Simulation summary

ZnIn2SnO6 [Ibca] by HSE => theoretical minimum direct energy gap 2.65 eV, bandgap calculated with spin–orbit coupling (SOC) 2.65 eV